thortveitite-type In2Si2O7(110) surface, 15.6 Å film by DFT-PBEsol → conduction band minimum below the vacuum level 5.0 eV
Pb2SeTe(11-20) surface (space group R-3m), 8.8 Å film by DFT-PBE → conduction band minimum below the vacuum level 3.8 eV
HgTe, (110) film, about 7 Å thick, with Se for the outermost Te by HSE06@PBE → conduction band minimum below the vacuum level 4.8 eV
rocksalt BaO(001) surface (space group Fm-3m), 5.5 Å film by SCAN → conduction band minimum below the vacuum level 0.8 eV [measured: BaO (Fm-3m): electron affinity = 1 eV]
YInB2N4(010) surface (space group Cm), 4.3 Å film by DFT-PBE → conduction band minimum below the vacuum level 3.5 eV
TiSe2, point defect Hf_Ti in a sheet, 1 in 12 by DFT-r2SCAN → conduction band minimum below the vacuum level 5.4 eV
MoW3S8 (space group R3m), sheet, 1 layer by PBE+D3(BJ) → conduction band minimum below the vacuum level 3.9 eV
SnGeSSe(110) surface (space group Pmc21), 14.6 Å film by DFT-PBE → conduction band minimum below the vacuum level 3.9 eV
NaO3Cl (space group P21/m), (001) surface, 12.4 Å film by DFT-PBEsol → conduction band minimum below the vacuum level 1.7 eV
PbCdSeTe(11-20) surface (space group R3m), 8.5 Å film by rev-vdW-DF2 → conduction band minimum below the vacuum level 4.0 eV
K4ZnP2(11-20) surface (space group R-3m), 14.2 Å film by DFT-HSE06 → conduction band minimum below the vacuum level 2.0 eV
wurtzite AlAs (space group P63mc), (10-10) surface, 3.4 Å film by PBE+D3(BJ) → conduction band minimum below the vacuum level 3.0 eV [measured: AlAs (zincblende, F-43m): electron affinity = 3.5 eV (298 K)]
Sb2Ge3O9, point defect Al_Ge in a sheet, 1 in 6 by HSE06@PBE → conduction band minimum below the vacuum level 6.2 eV
rutile SnO2 (space group P42/mnm), (001) surface, 8.0 Å film by DFT-PBEsol → conduction band minimum below the vacuum level 5.9 eV [measured: SnO2 (P42/mnm): electron affinity = 4.9 eV]
Zn3SeTe2(11-20) surface (space group P3m1), 6.4 Å film by DFT-PBE → conduction band minimum below the vacuum level 3.6 eV
K3SbS4(001) surface (space group I-43m), 11.5 Å film by PW91 → conduction band minimum below the vacuum level 3.3 eV
MgZnO2(11-20) surface (space group R3m), 8.1 Å film by PBE+D3(BJ) → conduction band minimum below the vacuum level 3.1 eV
α-cristobalite-like CO2(100) surface, 8.2 Å film by HSE06@PBE → conduction band minimum below the vacuum level 3.5 eV
GaN, (10-10) film, about 11 Å thick by DFT-PBE → conduction band minimum below the vacuum level 4.2 eV
GeSi3(11-20) surface (space group R3m), 3.9 Å film, hydrogen-capped by HSE06@PBE → conduction band minimum below the vacuum level 2.7 eV
Cd4SSe3(010) surface (space group Cm), 6.4 Å film by DFT-PBEsol → conduction band minimum below the vacuum level 4.1 eV
SrF2(010) surface (space group Pnma), 3.8 Å film by DFT-PBE → conduction band minimum below the vacuum level 1.5 eV
GeSi2N4(010) surface (space group P21/m), 5.9 Å film by PBE0@PBE → conduction band minimum below the vacuum level 3.8 eV
GePtS2Se2 (space group P2/m), sheet, 1 layer by r2SCAN+rVV10 → conduction band minimum below the vacuum level 4.9 eV
In2SeS (space group R3m), sheet, 4 layers by r2SCAN+rVV10 (remark: doubtful) → conduction band minimum below the vacuum level 5.0 eV
3R-MoS2 (space group R3m), sheet, 2 layers by PBE+D2 (remark: doubtful) → conduction band minimum below the vacuum level 4.1 eV [measured: MoS2 (P63/mmc): electron affinity = 4 eV]
VNbO4(100) surface (space group Imm2), 3.9 Å film by DFT-PBEsol → conduction band minimum below the vacuum level 4.0 eV
Bi2Sb2Se3TeS2 (space group Pm), sheet, 1 layer by PBE+D3(BJ) (remark: doubtful) → conduction band minimum below the vacuum level 4.9 eV
Zn5S2Se2Te(100) surface (space group I-4m2), 6.1 Å film by DFT-PBE → conduction band minimum below the vacuum level 3.7 eV
chalcopyrite CuGaS2(110) surface, 3.8 Å film by DFT-PBE → conduction band minimum below the vacuum level 3.7 eV
wurtzite InP(10-10) surface (space group P63mc), 10.8 Å film by PBEsol+D3 → conduction band minimum below the vacuum level 4.3 eV [measured: InP (F-43m): electron affinity = 4.35 eV]
Si2CGe(110) surface (space group I-42d), 8.8 Å film by DFT (LDA) → conduction band minimum below the vacuum level 4.9 eV